Task: estimate the r2SCAN meta-GGA result for an excess carbon atom in a-W2N (single cell, most stable site, W neighbors at 2.11, 2.14, 2.15, 2.21, 2.21, 2.21 Å, ZPE not included) (remark: not checked against measurements; the glass itself settled at a site, which makes this unsure; a most stable site has a host atom moved to another place, and a lower one may have been missed; a learned potential made the glass).
Answer: solution energy at the most stable site (per atom, from diamond) -0.86 eV

Q: What does PBEsol on rescaled r2SCAN geometries give for an excess carbon atom in a-W2C (single cell, most stable site, W neighbors at 2.07, 2.14, 2.14, 2.15, 2.20, 2.21 Å, ZPE not included) (remark: not checked against measurements; a learned potential made the glass)?
A: The solution energy at the most stable site (per atom, from diamond) is 0.05 eV.